Simulation summary

Formula	Space group	System	Method	Result
monoclinic Sr6TeS4Se	C2/m, no. 12	-	HSE06	atomic volume 30 Å3/atom
hexagonal ZnAgHf(11-20) slab	P-6m2, no. 187	11.3 Å film	PBEsol	D(E) averaged from about 0.2 eV below to about 0.2 eV above EF 0.855 states/eV per atom
monoclinic GeO2(100) slab	C2/m, no. 12	13.7 Å film	r²SCAN	surface energy γ 0.9 J/m2
tetragonal ordered NiZr0.625Ti0.375	I4/mmm, no. 139	-	EAM (force field)	atomic volume 15 Å3/atom
monoclinic CdPbI4	C2/m, no. 12	In dopant on a Cd site, 1 in 6	r²SCAN+D3(BJ)	substitution energy E_sub 0.7 eV
orthorhombic WTaN2(110) slab	Cmc2_1, no. 36	12.2 Å film	BEEF-vdW	D(E) averaged from about 0.2 eV below to about 0.2 eV above EF 0.424 states/eV per atom
orthorhombic ordered Si0.5Sn0.5(001) slab	Fmmm, no. 69	5.5 Å film, hydrogen-capped	r²SCAN	ionisation energy 5.0 eV
monoclinic MoTa9	C2/m, no. 12	-	HSE06	atomic volume 18 Å3/atom
orthorhombic TaBa2As3	Cmcm, no. 63	neutral As antisite on the Ta site, 24-atom cell, from the pure elements	r²SCAN+D3(BJ)-ATM	E_form 3.1 eV
Sn3Ni2RhLa3	-	(10-10)-cut slab, about 13 Å thick (on the ordered crystal's own axes), with Y for the outermost La	PBEsol	D(E) averaged from about 0.2 eV below to about 0.2 eV above EF 0.591 states/eV per atom
monoclinic BiTeO4	Cc, no. 9	neutral O vacancy (site 3 of 8), 24-atom cell	LDA	calculated largest energy gap near the Fermi level 2.033 eV; calculated energy gap between occupied and unoccupied states 2.033 eV
rhombohedral In2Ti2N(10-11) slab	R-3m, no. 166	5.4 Å film	HISS	calculated E_gap 0.0 eV